First-principles data

MgSnP2O8 [C2/m] (-1.5% biaxial strain in the (100) plane, other dimensions held) was studied in DD-RSH-CAM, where its theoretical direct gap E_g,dir equals 7.590 eV.